compound  space group  system  method  remark  formation energy [eV]
monoclinic Pd3AuTe8  C2/m, monoclinic  neutral missing Pd atom (site 2 of 2), 36 atoms per supercell, pure elements as reference  vdW-DF2  doubtful: it includes the strain energy of another functional's geometry  1.1
Ir2CoAl3  P4/mmm  neutral Co vacancy, 24-atom cell, from the pure elements  PBEsol  -  1.3
tetragonal ScGa3Al2N6  P-4m2, tetragonal  neutral missing Al atom, 48 atoms per supercell, pure elements as reference  PET-OMat-S (machine-learned potential)  -  8.3
tetragonal MgLa2CBi  P4/mmm, tetragonal  neutral B interstitial, 40 atoms per supercell, pure elements as reference  r2SCAN  doubtful  2.2
ScMnAl  Imma  neutral Mn-on-Al antisite, 36-atom cell, from the pure elements  PBEsol  doubtful: the cells may be in different spin or electronic states, so their differences needn't come from the stated change  0.0
AgInGeO4  I-4  neutral O interstitial, 28-atom cell, from the pure elements  r2SCAN  -  1.2
tetragonal K2NaCdF6  I4/m, tetragonal  neutral missing F atom (4-fold site), 30 atoms per supercell, pure elements as reference  LDA  doubtful: it includes the strain energy of another functional's geometry  0.7
trigonal La3Rh2PtSn3  P31m, trigonal  neutral Sn-on-Rh antisite, 27 atoms per supercell, pure elements as reference  PET-MAD-S 1.6 (machine-learned potential)  -  0.9
tetragonal MgNi3  P-4m2, tetragonal  neutral Mg-on-Ni antisite (16-fold site), 24-atom supercell, Mg-rich conditions  optB88-vdW  doubtful: it includes the strain energy of another functional's geometry  -1.3
tetragonal FeNi7  P4/mmm, tetragonal  neutral Ni-on-Fe antisite, 32-atom supercell, Ni-rich conditions  SevenNet-0 (machine-learned potential)  -  0.1
orthorhombic RbCa2Cl5  Immm, orthorhombic  neutral O interstitial, 32 atoms per supercell, pure elements as reference  HSE06  -  0.9
triclinic Co3Cu3Al8  P-1, triclinic  neutral Cu-on-Al antisite (site 1 of 4), 28 atoms per supercell, pure elements as reference  SOGGA11  doubtful: it includes the strain energy of another functional's geometry  1.1